At the r2SCAN molecular dynamics level, a lattice In atom given an initial recoil energy in ordered In0.5Ga0.5As (CuAu-ordered zinc blende structure, bonded to 4 As, 144-atom cell at 0 K, kicked along [0.59 -0.24 1], 47° from pointing at a bonded neighbour, on a line that passes 1.1 Å from the As atom 4.7 Å ahead, one trajectory after a recoil of 13.1 eV) shows a number of arsenic vacancies remaining of 0.00, a number of gallium vacancies remaining of 0.00, a number of indium vacancies remaining of 1, a residual misplaced atom count (interstitial, shifted or anti-site) of 2, a number of same-species replacements of 0.00 and a final distance of the primary recoil atom from its original lattice site of 4.1 Å.